Formula, Space group, Method, Highest polar longitudinal optical phonon frequency [cm-1]
SrV₃O₇, "Pmmn, orthorhombic", PBEsol+U, 1048
RhSbSe, "P2₁3, cubic", r2SCAN meta-GGA, 255
PrInO3, Pnma, r2SCAN meta-GGA, 618
rutile-type CoF₂, -, r2SCAN+U and HSE06, 533